Calculated properties

When ScIBr$_{3}$ (P$\bar{1}$) is calculated with r²SCAN+rVV10, the nearest neighbours (Sc–Br) is 2.63 Å and the nearest neighbours (I–I) is 2.69 Å.

We ran r2SCAN meta-GGA on In$_{5}$Rh$_{6}$Ti (Cmmm) and found that its nearest neighbours (Rh–In) is 2.71 Å and its nearest neighbours (Ti–Rh) is 2.71 Å.

When C$_{18}$H$_{28}$F$_{6}$O$_{6}$Zn (P$\bar{1}$) is calculated with r²SCAN+rVV10, the nearest neighbours (H–O) is 0.98 Å, the nearest neighbours (H–C) is 1.08 Å, the nearest neighbours (C–O) is 1.25 Å, the nearest neighbours (C–F) is 1.34 Å, the nearest neighbours (C–C) is 1.38 Å and the nearest neighbours (Zn–O) is 2.02 Å.

When AmNaSe$_{2}$ (R$\bar{3}$m) is calculated with r²SCAN+rVV10, the nearest neighbours (Am–Se) is 2.91 Å and the nearest neighbours (Na–Se) is 3.03 Å.

When Np$_{2}$MgK$_{3}$O$_{9}$ (P$\bar{3}$m1) is calculated with r2SCAN meta-GGA, the nearest neighbours (Np–O) is 1.97 Å, the nearest neighbours (Mg–O) is 2.14 Å and the nearest neighbours (K–O) is 2.88 Å.

We ran r2SCAN meta-GGA on Au$_{2}$Y$_{7}$Se$_{2}$ (Imm2) and found that its nearest neighbours (Y–Au) is 2.91 Å and its nearest neighbours (Y–Se) is 2.97 Å.

We ran r2SCAN meta-GGA on ScSeO$_{3}$Br (Pnma) and found that its nearest neighbours (Se–O) is 1.68 Å, its nearest neighbours (Sc–O) is 2.04 Å and its nearest neighbours (Sc–Br) is 2.76 Å.

When TiO$_{2}$ (P3$_{1}$21) is calculated with r2SCAN meta-GGA, the nearest neighbours (Ti–O) is 1.81 Å.

When GaZn$_{16}$Y$_{2}$ (R3m) is calculated with r2SCAN meta-GGA, the nearest neighbours (Zn–Zn) is 2.51 Å, the nearest neighbours (Zn–Ga) is 2.55 Å, the nearest neighbours (Y–Ga) is 3.03 Å and the nearest neighbours (Y–Zn) is 3.07 Å.

When YLa$_{3}$S$_{4}$ (C2/m) is calculated with r2SCAN meta-GGA, the nearest neighbours (Y–S) is 2.79 Å and the nearest neighbours (La–S) is 2.92 Å.

When AuCu$_{2}$ (Pnma) is calculated with r2SCAN meta-GGA, the nearest neighbours (Cu–Cu) is 2.60 Å and the nearest neighbours (Cu–Au) is 2.62 Å.

When KCsSe (Pnma) is calculated with r²SCAN+rVV10, the nearest neighbours (K–Se) is 3.25 Å and the nearest neighbours (Cs–Se) is 3.61 Å.

We ran r2SCAN meta-GGA on Sc4CBi2 (I4/mmm) and found that its nearest neighbours (Sc–C) is 2.25 Å and its nearest neighbours (Sc–Bi) is 3.07 Å.

When Sr$_{2}$GeAs$_{2}$ (P2$_{1}$/c) is calculated with r²SCAN+rVV10, the nearest neighbours (Ge–As) is 2.38 Å and the nearest neighbours (Sr–As) is 3.10 Å.

We ran r²SCAN+rVV10 on C$_{36}$H$_{26}$S$_{4}$ (P$\bar{1}$) and found that its nearest neighbours (C–H) is 1.08 Å, its nearest neighbours (C–C) is 1.37 Å and its nearest neighbours (C–S) is 1.74 Å.

When PaBiS$_{4}$ (P2/m) is calculated with r²SCAN+rVV10, the nearest neighbours (Pa–S) is 2.61 Å and the nearest neighbours (Bi–S) is 2.81 Å.